## Rh(001) deposited on ZrO2(001) (baddeleyite structure)
r2SCAN+rVV10 results
interfacial spacing d: 1.55 Å

## GaAs/GaAs1−xPx (x = 0.375) heterojunction, pseudomorphic on GaAs(110)
HSE06+SOC results
CBO (GaAs0.625P0.375 relative to GaAs): 0.123 eV
VBO (GaAs relative to GaAs0.625P0.375): 0.121 eV
theoretical band gap of GaAs: 1.30 eV
theoretical band gap of GaAs0.625P0.375: 1.55 eV

## tetragonal ZnGa2Se4(100)/palmierite-type Ba3P2O8(01-15) interface
r2SCAN+rVV10 results
work per unit area to separate the interface into two free surfaces: 0.285 J/m^2
shortest film–substrate distance: 3.02 Å
interface dipole barrier: -0.336 eV

## Im-3m V(110) on Pnma BaCu2S2(001)
r2SCAN+rVV10 with HSE06 band edges results
remark: this method failed a lab check: a barrier's change between two metals on one substrate
barrier height ΦBn: 1.36 eV
barrier height ΦBp: 0.667 eV

## P3121 GaAsO4(0001) on Pn-3m SiC2N4(111)
r2SCAN+rVV10 results
shortest film–substrate distance: 1.64 Å

## film of cubic GaAs(110) on tetragonal InGaSb2(100) [zincblende (110)]
r2SCAN+rVV10 with HSE06 band edges results
VBO (GaAs relative to InGaSb2): -0.231 eV
CBO (GaAs relative to InGaSb2): 0.963 eV

## Pt(111) deposited on Ti-terminated PbTiO3(100) (tetragonal perovskite structure)
r2SCAN+rVV10 results
interfacial spacing d: 2.21 Å

## Pmn21 WTe2(001) on F-43m BeSe(110)
r2SCAN+rVV10 results
remark: this method failed a lab check: work of separation
work per unit area to separate the interface into two free surfaces: 0.206 J/m^2

## cubic CoSi(100)/cubic LaP(100) interface
r2SCAN+rVV10 results
shortest film–substrate distance: 2.35 Å
interface dipole barrier: 1.07 eV

## Fm-3m Cu(100) on Fm-3m K2S(110), fit 3
r2SCAN+rVV10 results
shortest film–substrate distance: 2.46 Å
interface dipole barrier: 2.70 eV

## trigonal ZrTe2(0001)/cubic Cs2SnCl6(110)
r2SCAN+rVV10 with HSE06 band edges results
remark: this method failed a lab check: a barrier's change between two metals on one substrate
barrier height ΦBn: 0.726 eV
barrier height ΦBp: 3.19 eV

## RbSO2F (space group P21/m, #11)
r2SCAN+rVV10 results
heat of formation: -1.95 eV per atom